Simulation summary

With GGA-PBEsol, we obtain for YCuAu2 intermetallic (P4/mmm, no. 123) an elastic constant C13 of 100.9 GPa, an elastic constant C33 of 135.2 GPa, an elastic constant C44 of 23.50 GPa, a Poisson's ratio (Hill average) of 0.408, a longitudinal speed of sound in a polycrystal of 3.368 km/s and a transverse speed of sound in a polycrystal of 1.328 km/s.

With GGA-PBEsol, we obtain for AsSSc2 (R-3m, no. 166) an elastic constant C13 of 68.02 GPa, an elastic constant C33 of 160.5 GPa, an elastic constant C44 of 83.76 GPa, a Drude plasma energy (mean over directions) of 4.956 eV, a Drude plasma energy (in the basal plane) of 4.862 eV and a Drude plasma energy (along c) of 5.139 eV.

With GGA-PBEsol, we obtain for HfRhNiZn intermetallic (I-4m2, no. 119) an elastic constant C13 of 167.2 GPa, an elastic constant C33 of 242.6 GPa, an elastic constant C44 of 90.79 GPa, a Drude plasma energy (mean over directions) of 4.809 eV, a Drude plasma energy (in the basal plane) of 2.859 eV and a Drude plasma energy (along c) of 7.283 eV.

With WC, we obtain for SrPbSe2 (P4/mmm) an elastic constant C13 of 14.05 GPa, an elastic constant C33 of 123.8 GPa, an elastic constant C44 of 15.07 GPa, a Poisson's ratio (Hill average) of 0.270, a longitudinal speed of sound in a polycrystal of 3.673 km/s and a transverse speed of sound in a polycrystal of 2.062 km/s.

Calculations on CaCuZnAl intermetallic (R3m, no. 160) with GGA-PBEsol yield an elastic constant C13 of 22.26 GPa, an elastic constant C33 of 72.06 GPa, an elastic constant C44 of 21.81 GPa, a Drude plasma energy (mean over directions) of 5.683 eV, a Drude plasma energy (in the basal plane) of 6.355 eV and a Drude plasma energy (along c) of 4.018 eV.

With GGA-PBEsol, we obtain for LaTi2Zn (P4mm) an elastic constant C13 of 68.72 GPa, an elastic constant C33 of 110.8 GPa, an elastic constant C44 of 46.41 GPa, a Drude plasma energy (mean over directions) of 4.269 eV, a Drude plasma energy (in the basal plane) of 4.628 eV and a Drude plasma energy (along c) of 3.439 eV.

With GGA-PBEsol, we obtain for NbCd2Ag intermetallic (P4/mmm, no. 123) an elastic constant C13 of 104.8 GPa, an elastic constant C33 of 140.5 GPa, an elastic constant C44 of 63.47 GPa, a Drude plasma energy (mean over directions) of 5.624 eV, a Drude plasma energy (in the basal plane) of 6.245 eV and a Drude plasma energy (along c) of 4.110 eV.

With GGA-PBEsol, we obtain for BrCl2K (R-3m, no. 166) an elastic constant C13 of 7.25 GPa, an elastic constant C33 of 26.79 GPa, an elastic constant C44 of 6.89 GPa, a Poisson's ratio (Hill average) of 0.366, a longitudinal speed of sound in a polycrystal of 2.584 km/s and a transverse speed of sound in a polycrystal of 1.187 km/s.